Calculated properties

A vacant O site in Ba$_{4}$Zr$_{3}$O$_{10}$ (I4/mmm) (4e site (0, 0, 0.07)) was studied in r2SCAN with HSE06 band edges (remark: further charges may be stable), where its transition level above valence band (+2/+1) equals 3.53 eV, its transition level below conduction band (+2/+1) equals 1.16 eV, its transition level above valence band (+1/0) equals 4.38 eV and its transition level below conduction band (+1/0) equals 0.31 eV.

Pr on Ag's site in AgCuZnSnSe4 (I-4) was studied in r2SCAN+rVV10 with HSE06 band edges (remark: further charges may be stable; 4f levels left out), where its transition level above valence band (+2/+1) equals 0.54 eV, its transition level below conduction band (+2/+1) equals 0.24 eV, its transition level above valence band (+1/0) equals 0.56 eV and its transition level below conduction band (+1/0) equals 0.23 eV.